{"compound": "rock-salt nickel(II) oxide", "system": "substitutional Al on the Ni site, 25% Al", "method": "PBEsol", "remark": "not the ground state; doubtful", "DOS spin polarization near EF [%]": -14.51, "net μ_spin per cell [Bohr magnetons]": 1.747, "highest spin moment of any atom [Bohr magnetons]": 0.489}
{"compound": "Ge5 Si3", "space_group": "P3m1", "system": "neutral vacancy on the Si sublattice (site 1 of 3), 32-atom cell, Ge-rich", "method": "PBE", "remark": "doubtful: it includes the strain energy of another functional's geometry", "defect formation energy [eV]": 1.84}
{"compound": "Mo1 Si4 W1", "space_group": "Cmme", "system": "neutral W antisite on the Mo site, 36-atom cell, from the pure elements", "method": "r²SCAN", "remark": "doubtful: it includes the strain energy of another functional's geometry", "defect formation energy [eV]": 0.48}
{"compound": "CuAlTe2", "space_group": "R-3m", "system": "(11-20) surface, 8.0 Å film", "method": "PBEsol", "IP [eV]": 5.19}